Calculated properties

the aqueous cleavage of the Si-N bond of Si(OH)3-NH2 (a cluster model of silicon nitride) by F⁻ (6 further explicit waters, etchant at 1 mol/L, associative path) was studied in PBE0-D3(BJ)/SMD//B3LYP-D4 (remark: this method missed its lab check), where its ΔG(separated reactants → reactant complex) at 25 °C equals 4.4 kJ/mol, its free energy of the Si–F bond-forming transition state TS1 relative to the isolated reactants at 25 °C equals 37.9 kJ/mol, its ΔGIM relative to the sum of the isolated reactants (adduct intermediate, T = 25 °C) equals 2.9 kJ/mol, its Gibbs free energy of TS2 (Si–N bond cleavage) relative to the separated reactants at 25 °C equals 8.2 kJ/mol and its Gibbs energy ΔG of the post-reactive complex relative to the reactants at infinite separation (25 °C) equals -36.6 kJ/mol. The reaction Ag(OCH3)* → Ag vacancy + Ag(OCH3)(g) at a top Ag atom (originally bonded to 4 Cl) on AgCl(100) slab (1.81 nm² surface cell) was studied in RPBE//r2SCAN+rVV10 (remark: not checked against measurements; the whole slab distorted, so it may not be the real surface), where its etch product desorption energy equals 1.21 eV.